First-principles data

NiCuAl₂ (Fm3̄m, no. 225) by HSE => calculated band gap 0.00 eV
Sr2MgZn (P4/mmm), (110) surface, 5.5 Å film by HSE => calculated band gap 0.00 eV